{"formula": "AgSn2Br5", "sg": "C2/c", "xc": "r²SCAN", "lowest optical phonon frequency at Γ (imaginary shown as negative) [cm⁻¹]": 12.04, "mean electronic dielectric constant ε∞": 5.124, "static refractive index n(0) averaged over directions": 2.264}
{"formula": "WMo2Cr", "sg": "F-43m", "case": "(001) biaxial strain, ε∥ = -2.25%, ε⊥ = 0", "xc": "MACE-MPA-0 (machine-learned potential)", "lowest optical phonon frequency at Γ (imaginary shown as negative) [cm⁻¹]": 201.4}
{"formula": "SrCu2O3", "sg": "Cmmm", "xc": "CHGNet 0.3.0 (machine-learned potential)", "lowest optical phonon frequency at Γ (imaginary shown as negative) [cm⁻¹]": -32.93}
{"formula": "K2PF5", "sg": "I4mm", "xc": "r²SCAN", "lowest optical phonon frequency at Γ (imaginary shown as negative) [cm⁻¹]": 72.56, "mean electronic dielectric constant ε∞": 2.107, "static refractive index n(0) averaged over directions": 1.452, "signed birefringence (nε − nω)": -0.045}